Bi4Se4Br3Cl in Cm, No. 8 was studied in HISS, where its calculated smallest valence-to-conduction band gap at the same k-point equals 2.085 eV.

Sr2AgHg in Amm2 was studied in PET-OMAD-S (machine-learned potential), where its E_form equals -0.41 eV per atom.

ScPdIn5 in P4/mmm, No. 123 was studied in PET-OMAD-S (machine-learned potential) (remark: without LO-TO splitting), where its highest phonon wavenumber at q = 0 (without LO–TO splitting) equals 188 cm⁻¹.

Within PBEsol, In5AlP6 in Pmm2, No. 25 is found to have a longitudinal wave velocity of the polycrystalline aggregate of 5.094 km s⁻¹, a S-wave velocity of the polycrystalline material of 2.772 km s⁻¹ and an elastic Debye temperature θ_D of 317.1 K.

Within optB88-vdW, TaTiSi in I4/mmm, No. 139 is found to have an E_form of -0.51 eV per atom.

Al5As3Sb2 in I-4m2, No. 119 was studied in PET-OMAD-S+D3(BJ) (machine-learned potential) (remark: without LO-TO splitting), where its highest phonon wavenumber at q = 0 (without LO–TO splitting) equals 373 cm⁻¹.

NaAlGeO4 in I-4, No. 82 (keeping the NaGaGeO4 lattice) was studied in HSE06, where its calculated smallest valence-to-conduction band gap at the same k-point equals 6.056 eV.

ZnAlPSe in R3m, No. 160 (ε_biax = +0.8% in the (0001) plane) was studied in r2SCAN, where its cell length a equals 3.952 Å, its lattice parameter c equals 19.25 Å, its ρ equals 3.871 g/cm³, its average nearest-neighbor distance equals 2.373 Å, its minimum distance from Zn to its nearest neighbors equals 2.334 Å and its longest center-to-vertex distance in the Zn coordination polyhedron equals 2.471 Å.